First-principles data

## As3 La1 P3 Y5 [Cm, no. 8]
HSE results
remark: doubtful: it includes the strain energy of another functional's geometry
energy of mixing from LaY5As6 and LaY5P6 in the C2/m structure: 4.885 meV/atom